Simulation summary

Calculations on a HfSSe (S-Hf-Se from the bottom) on HfSe$_2$ bilayer in AbC BcA stacking (sites labeled bottom to top, uppercase for anions and lowercase for cations, strained to the same lattice parameter) with HSE06 on r2SCAN+rVV10 geometries (remark: not checked against measurements) yield a theoretical VBM–CBM gap of 1.08 eV. With r2SCAN+rVV10, we obtain for polar orthorhombic (Pca21) Hf0.5Zr0.5O2 with N on 3.12% of the anion sites and compensating vacancies on 1.56% of the O sites ((111) film at -2% biaxial strain, one quasi-random Hf16Zr16O61N2 cell) (remark: not checked against measurements) a theoretical VBM–CBM gap (counting any defect levels) of 3.71 eV. With HSE06 on r2SCAN+rVV10 geometries, we obtain for wurtzite ZnO co-doped with Na (4.17% of cation sites) and Al (4.17% of cation sites) (zero stress, single Zn$_{44}$Na$_2$Al$_2$O$_{48}$ SQS, lowest-energy unconstrained switching path found, 48 f.u. reversed) a theoretical VBM–CBM gap (at the transition state) of 2.63 eV. Calculations on anatase TiO2 with 4 V for Ti and 1 Ti vacancy in 16 formula units (lowest arrangement found, stress-free, space group C2) with HSE06 on r2SCAN+rVV10 geometries (remark: not checked against measurements) yield a theoretical VBM–CBM gap of 3.25 eV. With hybrid DFT (HSE06), we obtain for tetragonal P42/nmc Hf$_{0.5}$Zr$_{0.5}$O$_2$ with Pr substituting 12.5% of the cation sites and charge-compensating vacancies on 3.12% of the O sites (relaxed lattice parameters and positions (zero stress), one Hf$_{14}$Zr$_{14}$Pr$_4$O$_{62}$ SQS, no configurational averaging) (remark: not checked against measurements; 4f levels left out) a theoretical VBM–CBM gap (counting any defect levels) of 5.58 eV. Calculations on rock-salt GaN co-doped with 8.33 at.% Mg and 8.33 at.% Ge (cation basis) (relaxed lattice parameters and positions (zero stress), one Ga$_{40}$Mg$_4$Ge$_4$N$_{48}$ SQS, no configurational averaging) with DFT (r2SCAN) (remark: the same calculation in HSE06 missed its lab check) yield a theoretical VBM–CBM gap (counting any defect levels) of 1.29 eV. Calculations on the P21/c monoclinic phase of Hf$_{0.5}$Zr$_{0.5}$O$_2$ with Al dopants on 12.5% of cation sites and W co-dopants on 6.25% (relaxed lattice parameters and positions (zero stress), one Hf$_{13}$Zr$_{13}$Al$_4$W$_2$O$_{64}$ SQS, no configurational averaging) with HSE06 on r2SCAN+rVV10 geometries (remark: not checked against measurements) yield a theoretical VBM–CBM gap (counting any defect levels) of 4.00 eV. Calculations on sphalerite-structure Al$_{0.75}$Sc$_{0.25}$N:(Ca,Si) with 4.17 at.% Ca and 4.17 at.% Si relative to all cations (relaxed lattice parameters and positions (zero stress), one Al$_{32}$Sc$_{12}$Si$_2$Ca$_2$N$_{48}$ SQS, no configurational averaging) with DFT (LDA) (remark: the same calculation in HSE06 missed its lab check) yield a theoretical VBM–CBM gap (counting any defect levels) of 2.36 eV. With HSE06 on r2SCAN+rVV10 geometries, we obtain for sphalerite-structure Al$_{0.75}$Sc$_{0.25}$N:(Ca,Ti) with 8.33 at.% Ca and 8.33 at.% Ti relative to all cations (relaxed lattice parameters and positions (zero stress), one Al$_{28}$Sc$_{12}$Ti$_4$Ca$_4$N$_{48}$ SQS, no configurational averaging) (remark: this method missed its lab check) a theoretical VBM–CBM gap (counting any defect levels) of 2.91 eV. With hybrid DFT (HSE06), we obtain for P21/c Hf$_{0.5}$Zr$_{0.5}$O$_2$ with 12.5% of the cations replaced by Tm, charge-balanced by O vacancies at 3.12% site concentration (relaxed lattice parameters and positions (zero stress), one Hf$_{14}$Zr$_{14}$Tm$_4$O$_{62}$ SQS, no configurational averaging) (remark: not checked against measurements; 4f levels left out) a theoretical VBM–CBM gap (counting any defect levels) of 5.18 eV. With DFT (LDA), we obtain for single-layer SnS-type Pb$_2$SeTe with upper Pb/Se and lower Pb/Te atoms (geometry optimization started from a polar phase) (remark: not checked against measurements; it has no polar well) a theoretical VBM–CBM gap of 0.83 eV. Calculations on layered hexagonal (held flat) ZnO with Na on 8.33% of the cation sites and Sc on 8.33% of the cation sites (stress-free, one quasi-random Zn40Na4Sc4O48 cell) with HSE06 on r2SCAN+rVV10 geometries (remark: this method missed its lab check) yield a theoretical VBM–CBM gap (counting any defect levels) of 2.73 eV. With DFT (PBEsol), we obtain for layered hexagonal (held flat) Al$_{0.75}$Sc$_{0.25}$N with As on 2.08% of the anion sites (relaxed lattice parameters and positions (zero stress), one Al$_{36}$Sc$_{12}$N$_{47}$As SQS, no configurational averaging) (remark: the same calculation in HSE06 missed its lab check) a theoretical VBM–CBM gap (counting any defect levels) of 1.40 eV. Calculations on centrosymmetric orthorhombic (Pbcn) HfO$_2$ with Ho dopants on 6.25% of the metal sites and dopant-compensating vacancies on 1.56% of the O sites (relaxed lattice parameters and positions (zero stress), one Hf$_{30}$Ho$_2$O$_{63}$ SQS, no configurational averaging) with r2SCAN+rVV10 (remark: not checked against measurements; 4f levels left out) yield a theoretical VBM–CBM gap (counting any defect levels) of 3.88 eV. Calculations on ZrO$_2$ (polar orthorhombic, No. 29) doped with Y and V on 3.12% and 3.12% of the cation sites respectively (0 GPa, one Zr$_{30}$YVO$_{64}$ quasirandom supercell, spatially uniform +P to −P switching, tetragonal pathway) with HSE06 on r2SCAN+rVV10 geometries yield a theoretical VBM–CBM gap (at the transition state) of 3.63 eV. With HSE06 on r2SCAN+rVV10 geometries, we obtain for polar orthorhombic (Pca21) ZrO2 with Al on 3.12% of the cation sites and Cl on 1.56% of the anion sites (stress-free, one quasi-random Zr31AlO63Cl cell) (remark: not checked against measurements) a theoretical VBM–CBM gap (counting any defect levels) of 5.47 eV. Calculations on wurtzite AlN co-doped with Sr (8.33% of cation sites) and Ti (8.33% of cation sites) (zero stress, single Al$_{40}$Sr$_4$Ti$_4$N$_{48}$ SQS, lowest-energy unconstrained switching path found, 48 f.u. reversed) with HSE06 on r2SCAN+rVV10 geometries yield a theoretical VBM–CBM gap (at the transition state) of 2.63 eV. With HSE06 on r2SCAN+rVV10 geometries, we obtain for wz-ZnO alloyed with Se at an anion fraction of 2.08% (stress-free Zn$_{48}$O$_{47}$Se supercell, lowest-barrier unconstrained polarization reversal pathway found in 48 f.u.) a theoretical VBM–CBM gap (at the transition state) of 2.34 eV. With HSE06 on r2SCAN+rVV10 geometries, we obtain for polar o-HfO$_2$ with 6.25% of the cations replaced by Y and 1.56% of the O sites left vacant as compensation (lattice-matched to the polar phase's (111) plane under -2% biaxial strain, own minimum-energy orientation, cation disorder from a single Hf$_{30}$Y$_2$O$_{63}$ SQS) (remark: not checked against measurements) a theoretical VBM–CBM gap (counting any defect levels) of 4.89 eV. With HSE06 on r2SCAN+rVV10 geometries, we obtain for (Ca, Hf) co-doped layered hexagonal GaN with 16.7% Ca and 16.7% Hf on the cation sites, layers held flat (film constrained in plane to the (0001) net of the wurtzite phase, equibiaxial strain -2%, alloy modeled by one Ga$_{32}$Ca$_8$Hf$_8$N$_{48}$ SQS) (remark: this method missed its lab check) a theoretical VBM–CBM gap (counting any defect levels) of 2.59 eV. With DFT (PBEsol), we obtain for tetragonal P42/nmc ZrO$_2$ with Ga substituting 12.5% of the cation sites and charge-compensating vacancies on 3.12% of the O sites (lattice-matched to the polar phase's (111) plane under 0% biaxial strain, own minimum-energy orientation, cation disorder from a single Zr$_{28}$Ga$_4$O$_{62}$ SQS) (remark: not checked against measurements; the tetragonal cell is distorted, and is tetragonal only on average) a theoretical VBM–CBM gap (counting any defect levels) of 3.72 eV. Calculations on wurtzite GaN co-doped with Ca (16.7% of cation sites) and Nb (8.33% of cation sites) (σ = 0, Ga$_{36}$Ca$_8$Nb$_4$N$_{48}$ SQS (one configuration), homogeneous P reversal, wurtzite → h-BN-like → inverted wurtzite) with HSE06 on r2SCAN+rVV10 geometries yield a theoretical VBM–CBM gap (at the transition state) of 2.00 eV. Calculations on Y-substituted wurtzite AlN (8.33% cation-site substitution) (film orientation (0001), biaxial strain 0%, one Al$_{44}$Y$_4$N$_{48}$ SQS, switching path: uniform, via layered hexagonal) with HSE06 on r2SCAN+rVV10 geometries yield a theoretical VBM–CBM gap (at the transition state) of 3.81 eV. Calculations on the P21/c monoclinic phase of HfO$_2$ with Ba dopants on 6.25% of cation sites and Ta co-dopants on 12.5% (relaxed lattice parameters and positions (zero stress), one Hf$_{26}$Ta$_4$Ba$_2$O$_{64}$ SQS, no configurational averaging) with DFT (LDA) (remark: not checked against measurements) yield a theoretical VBM–CBM gap (counting any defect levels) of 3.16 eV. With DFT (LDA), we obtain for Ce:Hf$_{0.5}$Zr$_{0.5}$O$_2$ in the antipolar Pbca phase, 6.25 cation% Ce (lattice-matched to the polar phase's (001) plane under +3% biaxial strain, own minimum-energy orientation, cation disorder from a single Hf$_{15}$Zr$_{15}$Ce$_2$O$_{64}$ SQS) (remark: not checked against measurements) a theoretical VBM–CBM gap (counting any defect levels) of 2.15 eV. Calculations on an antiparallel bilayer of H-WTe2 on GaS in AbbA BaB stacking (sites labeled bottom to top, uppercase for anions and lowercase for cations, strained to the same lattice parameter) with HSE06 on r2SCAN+rVV10 geometries (remark: not checked against measurements) yield a theoretical VBM–CBM gap of 1.42 eV. With HSE06 on r2SCAN+rVV10 geometries, we obtain for Si-doped wurtzite ZnO with Si on 2.08% of cation sites and charge-compensating vacancies on 2.08% of cation sites (σ = 0, Zn$_{46}$SiO$_{48}$ SQS (one configuration), homogeneous P reversal, wurtzite → h-BN-like → inverted wurtzite) a theoretical VBM–CBM gap (at the transition state) of 2.49 eV. With HSE06 on r2SCAN+rVV10 geometries, we obtain for wurtzite GaN with Zn on 8.33% of the cation sites and Ge on 8.33% of the cation sites (stress-free, one quasi-random Ga40Zn4Ge4N48 cell, lowest unconstrained path found for polarization reversal in 48 formula units) a theoretical VBM–CBM gap (at the transition state) of 2.65 eV. With HSE06 on r2SCAN+rVV10 geometries, we obtain for ZB ZnO containing indium dopants on 8.33% of cation sites and compensating cation vacancies at a site fraction of 4.17% (relaxed lattice parameters and positions (zero stress), one Zn$_{42}$In$_4$O$_{48}$ SQS, no configurational averaging) (remark: this method missed its lab check) a theoretical VBM–CBM gap (counting any defect levels) of 2.20 eV. With HSE06 on r2SCAN+rVV10 geometries, we obtain for polar orthorhombic (Pca21) ZrO2 with Ce on 12.5% of the cation sites ((001) film at 0% biaxial strain, one quasi-random Zr28Ce4O64 cell, uniform polarization reversal with the polar and spacer layers swapping roles) a theoretical VBM–CBM gap (at the transition state) of 4.03 eV. With HSE06 on r2SCAN+rVV10 geometries, we obtain for (Ca, Sn) co-doped layered hexagonal GaN with 25% Ca and 25% Sn on the cation sites, layers held flat (relaxed lattice parameters and positions (zero stress), one Ga$_{24}$Ca$_{12}$Sn$_{12}$N$_{48}$ SQS, no configurational averaging) (remark: this method missed its lab check) a theoretical VBM–CBM gap (counting any defect levels) of 1.03 eV. Calculations on a bilayer of boron phosphide on WSSe (Se-W-S from the bottom) in AbA Cb stacking (sites labeled bottom to top, uppercase for anions and lowercase for cations, strained to the same lattice parameter) with HSE06 on r2SCAN+rVV10 geometries (remark: not checked against measurements) yield a theoretical VBM–CBM gap of 1.35 eV.